Simulation summary

r2SCAN meta-GGA gives C3 Ti2 V2 (R-3m) an energy of formation of -0.80 eV/atom. r²SCAN+rVV10 gives Gd4 Te7 (P-4m2) (remark: without scattering by electrons or spins; metallic, and in good metals electrons carry most of the heat; the lattice part leaves out scattering by electrons, so may be too high) a lattice thermal conductivity along a at 300 K by the Boltzmann equation in r2SCAN of 3.32 W/(m K), a lattice thermal conductivity along b at 300 K by the Boltzmann equation in r2SCAN of 3.32 W/(m K), a lattice thermal conductivity along c at 300 K by the Boltzmann equation in r2SCAN of 1.73 W/(m K), a mean lattice thermal conductivity with one isotope of each element at 300 K by the Boltzmann equation in r2SCAN of 2.84 W/(m K) and a lattice thermal conductivity in its best direction at 300 K by the Boltzmann equation in r2SCAN of 3.32 W/(m K). r²SCAN+rVV10 predicts that Ca4 Mn1 Se5 (I-4) has a volume of 32.6 Å³/atom. Boltzmann equation in r²SCAN, with Ag's mass set to 63.5 gives Ag3 Ga3 Se8 Si1 (P-4) (temperature: 300, mass of: Ag, mass: 63.5) a share of the lattice thermal conductivity that is tunnelling between modes at 300 K by the Boltzmann equation in r2SCAN, with one element's mass changed of 14.14 %, a share of the heat-carrying phonons' scattering that is by four-phonon collisions at 300 K by the Boltzmann equation in r2SCAN, with one element's mass changed of 22.8 %, a free path beyond which half of the heat is carried at 300 K by the Boltzmann equation in r2SCAN, with one element's mass changed of 40.6 nm, a lattice thermal conductivity along a at 300 K by the Boltzmann equation in r2SCAN, with one element's mass changed of 1.13 W/(m K), a lattice thermal conductivity along b at 300 K by the Boltzmann equation in r2SCAN, with one element's mass changed of 1.13 W/(m K) and a lattice thermal conductivity along c at 300 K by the Boltzmann equation in r2SCAN, with one element's mass changed of 1.00 W/(m K). HSE06 hybrid DFT predicts that Ca4Bi2O9 (P-3c1) has an energy of formation of -2.05 eV/atom. r2SCAN meta-GGA gives C4 Ni13 Y4 (Cmmm) a highest vibration at Γ, without the longitudinal shift of 1363 cm⁻¹, a lowest optical vibration of 70 cm⁻¹ and a frequency of Y in step with its own copies of 149.1 cm⁻¹. r2SCAN meta-GGA predicts that the (112) surface of Ta2Ge (Pnma) has a work function of 4.39 eV. r²SCAN+rVV10 gives As2 Cs1 Te4(100) (P-1) (remark: perhaps lowered by a distortion) a surface energy of 0.26 J/m2.